Simulation summary

| Formula | Symmetry | Case | Theory | Remark | WF [eV] |
|---|---|---|---|---|---|
| Zr2ZnSi(010) slab | Amm2 | 3.8 Å film | r²SCAN+D3(BJ) | - | 3.75 |
| marcasite-type OsTe2(100) slab | - | 21.1 Å film | SCAN | doubtful | 4.59 |
| Ca2NiCuSn4 | Amm2 | (010) surface, 4.4 Å film | r²SCAN+rVV10 | - | 3.59 |
| BaCa2Mg2Sn2(10-11) slab | R-3m | 13.0 Å film | DFT (r2SCAN) | - | 3.47 |